Calculated properties

compound; case; theory; remark; result
Ga-Zn-O in the amorphous phase (Ga:Zn at. ratio 1:2); "Zn atom (with a share of the trapped electrons; neighbours O at 1.95, 1.99 and 2.17 Å; nearest metal Zn at 2.49 Å; 1.84 Å from the defect) at an O vacancy (charge 0; the missing O was bonded to 4 Zn; nearest metals Zn at 1.5 Å, Zn at 1.5 Å, Zn at 1.8 Å, Ga at 2.9 Å and Zn at 3.0 Å)"; LAK on r²SCAN geometries; "such values missed their lab check; a learned potential made the glass"; "quadrupole coupling C_Q of ⁶⁷Zn 22.7 MHz; field-gradient asymmetry η 0.18"
low-density a-InGaZnO4 model with ρ = 4.75 g·cm⁻³; "Zn atom (bonded to 4 O; 3.24 Å from the defect) at interstitial H (charge -1; as H on metal; nearest metals In at 1.7 Å, Zn at 3.2 Å, Ga at 3.4 Å, Ga at 3.7 Å and Zn at 3.8 Å)"; HSE06 on r²SCAN geometries; "such values missed their lab check; a learned potential made the glass; usually not the lowest form at this charge"; quadrupole coupling C_Q of ⁶⁷Zn 31.7 MHz